Computed values

Crystal; Symmetry; Case; Functional; Remark; Result
zinc-blende silicon carbide; -; potassium on the silicon site; r2SCAN with HSE06 band edges; -; "E(0/+) - E_VBM 1.53 eV; E_CBM - E(0/+) 0.70 eV; E(−/0) - E_VBM 2.09 eV; E_CBM - E(−/0) 0.14 eV"
Sr4SeS3; C2/m; sulfur self-interstitial; HSE06 hybrid DFT; -; "E(0/+) - E_VBM 0.32 eV; E_CBM - E(0/+) 2.95 eV; E(2−/0) - E_VBM 3.11 eV; E_CBM - E(2−/0) 0.17 eV"
BaHfN2; P4/nmm; O on N's site, site 2c at 0.25 0.25 0.68; r2SCAN with HSE06 band edges; -; "E(0/+) - E_VBM 2.28 eV; E_CBM - E(0/+) 0.01 eV"
cubic perovskite barium zirconate; -; barium-site vacancy; r2SCAN with HSE06 band edges; -; "E(+/2+) - E_VBM 0.13 eV; E_CBM - E(+/2+) 4.55 eV; E(2−/−) - E_VBM 0.51 eV; E_CBM - E(2−/−) 4.17 eV"
Sr2In2O5 (strontium indium oxide); C2/m; indium self-interstitial; r2SCAN with HSE06 band edges; -; "E(0/+) - E_VBM 3.01 eV; E_CBM - E(0/+) 0.02 eV"
diamond cubic Si; Fd-3m; Bi on Si's site next to C on Si's site; r2SCAN meta-GGA; -; "E(0/+) - E_VBM 0.46 eV; E(−/0) - E_VBM 0.74 eV"
CuGa3As2Se2; P-4m2; interstitial hydrogen; r2SCAN with HSE06 band edges; -; "E(−/+) - E_VBM 0.83 eV; E_CBM - E(−/+) 0.14 eV"
α-alumina; -; chlorine–zirconium defect pair (Cl_O–Zr_Al); r2SCAN meta-GGA; "Cl_O–Zr_Al(-1) has rearranged away from the named sites; the host may rearrange around Cl_O–Zr_Al(-1); Cl_O–Zr_Al(-2) has rearranged away from the named sites; the host may rearrange around Cl_O–Zr_Al(-2)"; E(2−/−) - E_VBM 7.20 eV
natrotantite (Na2Ta4O11); -; nickel on the tantalum site, 18e (0.36, 0, 0.25); r2SCAN with HSE06 band edges; further charges may be stable; "E(2−/−) - E_VBM 2.13 eV; E_CBM - E(2−/−) 2.88 eV; E(3−/2−) - E_VBM 2.48 eV; E_CBM - E(3−/2−) 2.53 eV"
SrCa3O4 (strontium calcium oxide); Pm-3m; calcium self-interstitial; DD-RSH-CAM; further charges may be stable; "E(+/2+) - E_VBM 5.95 eV; E_CBM - E(+/2+) 0.81 eV"
Ba2YAlSe5 (barium yttrium aluminum selenide); P-1; zirconium on the yttrium site; HSE06 hybrid DFT; further charges may be stable; "E(0/+) - E_VBM 2.08 eV; E_CBM - E(0/+) 0.45 eV"
InGeTe3; P-31m; fluorine on the tellurium site; r2SCAN+rVV10 with HSE06 band edges; -; "E(−/+) - E_VBM 0.63 eV; E_CBM - E(−/+) 0.42 eV"